| compound | space group | method | remark | compression modulus [GPa] | experiment |
|---|---|---|---|---|---|
| B₂ScW | Amm2 | SevenNet-l3i5 (machine-learned potential) | - | 187 | - |
| NbSe₈TaY₂ | C2 | PBEsol | - | 68 | - |
| Cl₂HgMn | C2/m | HSE06 | doubtful: it relaxed to a cell whose proportions differ from the given one's by over 8% | 6 | - |
| Ba2Ca2Au4AsP3 | Cm | PBEsol | - | 70 | - |
| NaSbZn | P6₃/mmc | PBEsol | - | 31 | - |
| AsBr₆CsLi₂ | R3̄ | PBEsol | - | 13 | - |
| S₃SeTl₃V | R3m | PET-OMat-S (machine-learned potential) | - | 20 | - |
| ScMoSnN | P-3m1 | PET-OMAD-S (machine-learned potential) | - | 132 | - |
| As₂Ba₂Ca₂O | I4/mmm | SevenNet-0 (machine-learned potential) | - | 40 | - |
| InCrO2 | R-3m | HSE06 | - | 159 | - |
| CaMg₆Y | P6̄m2 | PET-OMat-S (machine-learned potential) | - | 34 | - |
| CaF2-type CoSi₂ | - | PBEsol | - | 196 | CoSi2 (Fm-3m): bulk modulus = 158 GPa (298 K, 660 Å film on Si(100), from fitted C11 and C12, Brillouin scattering) |
| ordered In₀.₂₅Ga₀.₇₅Sb | P4̄3m | SG4 | - | 49 | - |
| Br₃FH₂Sc₂ | P3m1 | rVV10 | - | 39 | - |
| AgCuPt₄Ti₄ | Pmm2 | PBEsol | - | 192 | - |
| CuMoPt | P6̄m2 | PBEsol | - | 263 | - |
| HfNPtZr | P6̄m2 | MACE-MPA-0 (machine-learned potential) | - | 158 | - |
| GeInRu₃Si | I4/mmm | PET-OMat-S (machine-learned potential) | - | 190 | - |
| Al₂Ga₂N₃Sb | Cmm2 | r2SCAN | - | 127 | - |
| AlAs₃In₂ | P6₃22 | HISS | - | 83 | - |
| IrCoCuAl | F-43m | PET-OMat-S (machine-learned potential) | - | 188 | - |
| CdIn₂O₆Sn | R3̄ | PET-OMAD-S (machine-learned potential) | - | 133 | - |
| LiFeTi2O6 | R3 | rigid-ion Morse (force field) | not the ground state | 172 | - |
| RuW₇ | C2/m | SevenNet-0 (machine-learned potential) | - | 306 | - |